First-principles data

Crystal, Symmetry, Method, ΔEf [eV/atom]
tetragonal In₄O₃, I4/mmm, MACE-MPA-0 (machine-learned potential), -0.85